Simulation summary

1. PbZrF6 in P2/c: r2SCAN+rVV10 ΔHf -3.56 eV atom⁻¹